First-principles data

r²SCAN+rVV10 gives Y4CuTe3 (Cmmm) a bulk modulus of 63 GPa. r²SCAN gives PbTi2O5 (Pmmn) a bulk modulus of 55 GPa. r²SCAN gives Pt5Cu2Si (Pbam) a bulk modulus of 231 GPa. r²SCAN+rVV10 predicts that Co2AsTe2 (P63/mmc) has a bulk modulus of 58 GPa. r²SCAN+U gives LiNiNbO4 (P4122) a bulk modulus of 110 GPa. r²SCAN predicts that LiSmCu2P2 (P-3m1) has a bulk modulus of 97 GPa. r²SCAN gives CoSiO3 (Pbca) a bulk modulus of 106 GPa. r²SCAN predicts that ScAl2B6 (P6/mmm) has a bulk modulus of 199 GPa. r²SCAN gives ZnZrN2 (Pna2_1) a bulk modulus of 143 GPa. r²SCAN gives Bi2SnS4 (R-3m) a bulk modulus of 26 GPa. r²SCAN predicts that AgAl8 (I4/mmm) has a bulk modulus of 94 GPa. r²SCAN+rVV10 gives Ni2HfSb (P6_3/mmc) a bulk modulus of 171 GPa.